DFT results

Tetrakis(dimethylamido)hafnium adsorbed on a full inhibitor layer of pivalic acid (bound by tBuCOOH + OH* → C5H9O2* + H2O; 2.8 per nm²), less one molecule per cell, on a-SiO<sub>2</sub> slab with 4.1 surface OH per nm² (1.45 nm² cell) was studied in transition-state theory on ωB97M-V//r²SCAN+rVV10 (remark: not checked against measurements; one patch of a glass that a learned potential made; the slab has a lower form; with estimated vibrations), where its Arrhenius activation energy of molecular desorption (250 °C) equals 0.97 eV, its log10 of the rate constant of molecular desorption in s⁻¹ (150 °C) equals 7.6, its log10 of the rate constant of molecular desorption in s⁻¹ (250 °C) equals 9.8 and its log10 of the rate constant of molecular desorption in s⁻¹ (350 °C) equals 11.3. Within harmonic transition-state theory on r²SCAN+rVV10//rev-vdW-DF2, the reaction MoH2Cp2* + O* → MoH2(Cp)* + cyclo[CH(O)CHCHCHCH]* on Mo(110) (remark: the same calculation in rev-vdW-DF2 missed its lab check on barriers) is found to have a log10 of the backward rate constant in s⁻¹ (300 °C, per site at unit coverages) of 1.8. Within LAK on r²SCAN geometries, an In atom (bonded to 5 O; to 6 O without the defect; 2.45 Å from the defect) at an O vacancy (charge 0; the missing O was bonded to 3 In and 1 Ga; nearest metals In at 1.9 Å, In at 2.0 Å, In at 2.5 Å, Ga at 2.5 Å and Ga at 2.9 Å) in amorphous InGaZnO<sub>4</sub> (a-InGaZnO<sub>4</sub>) (remark: such values missed their lab check, which had only other elements; a learned potential made the glass) is found to have a quadrupole coupling C_Q of ¹¹⁵In of -141 MHz. Interstitial F in cubic copper (Fm-3m) (under 1 bar of F2, if no compound forms) was studied in RPBE on rescaled r²SCAN geometries (remark: not checked against measurements), where its log10 of the solubility in F atoms per host atom (100 °C) equals -10.1, its log10 of the solubility in F atoms per host atom (400 °C) equals -7.3 and its log10 of the solubility in F atoms per host atom (800 °C) equals -6.0.